First-principles data

With r2SCAN+rVV10, we obtain for the Mg30SiTe32 (010) surface (#8) an E_surf of 0.5 J/m2.
Calculations on the LiGdHg7Zn7Se8S8 (101) surface (#8) with r2SCAN+rVV10 yield an E_surf of 0.5 J/m2.
With DFT (r2SCAN), we obtain for the Ni5AlSi (112) surface (#123) an E_surf of 2.1 J/m2.
With r2SCAN+U+rVV10, we obtain for the La3CuO6 (11-1) surface (#10) (remark: may be polar) an E_surf of 1.2 J/m2.
Calculations on the Ta2FeOsAl2 (110) surface (#11) with DFT (r2SCAN) yield an E_surf of 2.7 J/m2.
With DFT (r2SCAN), we obtain for a (001) slab of YAM (Y4Al2O9) an E_surf of 1.4 J/m2.
With r2SCAN+rVV10, we obtain for the (100) surface of Ga2Te3 (I-4) an E_surf of 0.6 J/m2.
With DFT (r2SCAN), we obtain for the KWO3 (10-10) surface (#194) an E_surf of 1.1 J/m2.